{"formula": "loss of a C atom from CCHC* to the Ni(111) surface, leaving CHC* + C*", "xc": "harmonic transition-state theory on optB88-vdW//rev-vdW-DF2", "remark": "the same calculation in rev-vdW-DF2 missed its lab check on barriers", "log10 of the forward rate constant in s⁻¹ (200 °C)": 0.1, "log10 of the forward rate constant in s⁻¹ (300 °C)": 2.5, "log10 of the forward rate constant in s⁻¹ (400 °C)": 4.1, "log10 of the backward rate constant in s⁻¹ (300 °C, per site at unit coverages)": 4.1}
{"formula": "AlAs", "case": "W_{Al}, chemical potentials referenced to the elemental phases", "xc": "rev-vdW-DF2 with HSE06 band edges", "remark": "not checked against measurements", "formation energy with Fermi level in mid gap [eV]": 4.05, "most stable charge with Fermi level in mid gap [e]": 1}
{"formula": "one Sn atom on substrate-free monolayer 1H-WS2 with one vacant W site", "case": "adsorption geometry, 80-atom sheet under periodic boundary conditions", "xc": "r2SCAN+rVV10", "highest filled level relative to the vacuum (on the atom's side) [eV]": -5.22, "lowest empty level relative to the vacuum (on the atom's side) [eV]": -4.81}
{"formula": "two-atom system of uncharged Cu and As in free space", "case": "lowest electronic state found, unrestricted calculation", "xc": "scalar-relativistic r2SCAN", "net number of unpaired spins (0.6 Å apart)": 0.00, "net number of unpaired spins (0.7 Å apart)": 0.00, "net number of unpaired spins (0.8 Å apart)": 0.00, "net number of unpaired spins (0.9 Å apart)": 0.00, "net number of unpaired spins (1 Å apart)": 2, "net number of unpaired spins (1.1 Å apart)": 2}
{"formula": "RuAl", "sg": "Pm-3m, no. 221", "case": "interstitial oxygen (O_{i}) diffusion, p(H2O) = p(H2) = 1 bar, assuming a dilute solution and no compound formation", "xc": "RPBE + harmonic transition-state theory on rescaled r2SCAN geometries and vibrations", "remark": "not checked against measurements", "log10 of the permeability in atoms/(m s) (100 °C)": -23.8, "log10 of the permeability in atoms/(m s) (400 °C)": -4.0, "log10 of the permeability in atoms/(m s) (800 °C)": 5.4}
{"formula": "reaction Ni(Cp)* → Ni(cyclo[CCHCHCHCH])* + H* on Ni/Si-terminated NiSi(111)", "xc": "harmonic transition-state theory on RPBE//rev-vdW-DF2", "remark": "a much lower path may exist", "log10 of the forward rate constant in s⁻¹ (200 °C)": -6.0, "log10 of the forward rate constant in s⁻¹ (300 °C)": -2.8, "log10 of the forward rate constant in s⁻¹ (400 °C)": -0.6, "log10 of the backward rate constant in s⁻¹ (300 °C, per site at unit coverages)": -3.2}
{"formula": "the gas-phase dissociative electron attachment e⁻ + MoSF3 → MoF3 + S⁻", "xc": "ωB97M-V//ωB97X-D3(BJ)", "remark": "not checked against measurements", "thermochemical threshold energy at 0 K [eV]": 1.50}
{"formula": "vapor-phase SiH2 insertion into a bond of NiCl2 producing Ni(SiH2Cl)Cl", "xc": "PBE0-D3(BJ)//ωB97X-D3(BJ)", "remark": "the same calculation in ωB97M-V missed its lab check on transition metals' reaction enthalpies; a species has a lower, rearranged form; the bond is only partly broken in the product", "reaction enthalpy at 298 K [kJ/mol]": -226.6}
{"formula": "CH3N(CH)NH2/Ru(0001)", "xc": "rev-vdW-DF2", "shortest bond from adsorbate C to surface Ru [Å]": 2.05, "shortest bond from adsorbate N to surface Ru [Å]": 2.13, "longest C-N bond length within the adsorbate [Å]": 1.48, "N-N bond length within the adsorbate [Å]": 1.49}
{"formula": "a free-standing (110) film of 2 cation layers cut from tetragonal (P42/nmc) ZrO2", "case": "indexed on a 3.6 × 3.6 × 5.2 Å cell, with 2 H2O taken up on each face per 26 Å² cell", "xc": "LDA on r2SCAN+rVV10 geometries", "remark": "the same calculation in r2SCAN+rVV10 missed its lab check", "surface energy (mean of both faces, relative to the crystal and free H2O at 0 K) [J/m2]": -0.6}
{"formula": "second saddle point along the reaction path for Si–O bond rupture by HF in water-solvated SiF3-OSi(OSiH3)3 (cluster model for SiO2)", "case": "3 further explicit waters, etchant at 1 mol/L, associative path; at this point: Si-O forms", "xc": "B3LYP-D4/C-PCM", "Si-O distance (bond to the leaving group) [Å]": 1.697, "magnitude of the imaginary frequency [cm-1]": 62, "Si-O distance (forming bond) [Å]": 2.819, "angle between the forming bond and the bond to the leaving group [degrees]": 78}
{"formula": "the gas-phase dissociative electron attachment e⁻ + IrHCl3 → IrHCl2⁻ + Cl", "xc": "CCSD(T)//ωB97X-D3(BJ)", "remark": "not checked against measurements", "thermochemical threshold energy at 0 K [eV]": -0.67}